crystal  space group  case  theory  remark  result  observed
ordered InSe0.5S0.5  P6_3mc  2D sheet, 1L nanosheet  PBE+D3(BJ)  -  mean nearest-neighbour distance 2.597 Å; separation of the outermost nuclei along the surface normal 5.287 Å; cell parameter a 3.944 Å  -
hexagonal Laves phase ZrAl2  -  neutral zirconium vacancy, 36-atom supercell, Al-rich conditions  LDA  doubtful: it includes the strain energy of another functional's geometry  defect formation enthalpy ΔHf 1.61 eV  -
Cl1 Na1  -  -  PBE  -  theoretical bandgap 5.04 eV  band gap 8.6 eV (Cl1 Na1 structure)
Na2CoGaO4  C2/m  (010) surface, 7.3 Å film  HSE06  doubtful: the step to a band edge, which was taken from another method's bands, may not hold here  theoretical bandgap 2.60 eV  -
Fe1 Mn1 Ni2  Pmmm  -  LDA (VWN)  -  net magnetization 1.81 μB per atom  -
WMoP2I2  Pmc21  -  optB88-vdW  -  D(E) averaged from about 0.4 eV below to about 0.4 eV above EF 0.588 states/eV per atom  -
Fe1 Mn1 P2 Te6  R3  -  r2SCAN+rVV10  -  net magnetization 0.53 μB per atom  -
HfZrSi2  Pmn21  -  PBE  -  theoretical bandgap 0.00 eV  -
Ce1 Sn3  Pm-3m  -  PBE  doubtful  avg. Fermi velocity vF 2.733 10⁵ m/s  -
Cu2 F1 N1  P-4m2  neutral copper vacancy, calculated in a cell of 32 atoms  PBE  -  D(E) averaged from about 0.4 eV below to about 0.4 eV above EF 0.411 states/eV per atom  -
ordered Sn0.5Ge0.25Si0.25O2  P2/m  -  optB88-vdW  -  conduction-band effective mass 0.21 m₀  -
(010)-oriented ordered GeS0.5Te0.5 surface  Cm  10.0 Å thick  HSE06  -  ionization potential 4.92 eV  -
(001)-oriented rock-salt YSe surface  -  14.2 Å thick  PBE  doubtful: it includes the strain energy of another functional's geometry  E_surf 0.34 J/m^2  -
ordered AuBr0.25Cl0.75  Imm2  -  PBE+D3(BJ)  -  low-frequency dielectric constant 6.0  -
(11-20)-oriented C4 Si3 Ta1 surface  P3m1  6.3 Å thick  PBEsol  -  E_surf 2.28 J/m^2  -
NbIrSi  Pnma  (001) surface, 3.6 Å film  revPBE  doubtful: it includes the strain energy of another functional's geometry  E_surf 2.53 J/m^2  -